Calculated properties

## CrCo3S4 in P-43m, +2% biaxial (001) strain at constant perpendicular cell length
DFT (r2SCAN) results
elastic strain energy: 6.441 meV per atom
average in-plane stress (σ_xx + σ_yy)/2 (tensile > 0): 3.299 GPa

## Rb2SiH5F in I4mm
hybrid DFT (HSE06) results
C33: 25.80 GPa
C44: 8.76 GPa
Poisson's ratio ν_H in the Hill approximation: 0.272
polycrystalline longitudinal sound velocity: 3.342 km s⁻¹
polycrystalline transverse sound velocity: 1.871 km s⁻¹
Debye temperature from elastic wave velocities: 248.4 K

## AgCd2InSe4 in I-42m
hybrid DFT (HSE06) results
enthalpy of formation: -0.66 eV atom⁻¹

## Ti12AlSi5C6 in P-62m
DFT (PBEsol) results
enthalpy of formation: -0.87 eV atom⁻¹

## Ba2Li6In in P-3m1
DFT (LDA) results
remark: doubtful: the k-mesh, or the interpolation on it, may be too coarse
near-Fermi-level density of states (DOS, window half-width ≈ 0.2 eV): 0.645 states/eV per atom

## nickel perrhenate in P-3, all spins aligned parallel
SCAN+rVV10 results
maximum site-projected spin moment: 1.700 Bohr magnetons

## LiMnPO in Pmma
BEEF-vdW results
maximum site-projected spin moment: 2.704 Bohr magnetons

## Sr2AuSbO6 in C2/m, keeping the Sr2AuBiO6 lattice
HSEsol results
effective mass of electrons: 2.77 m₀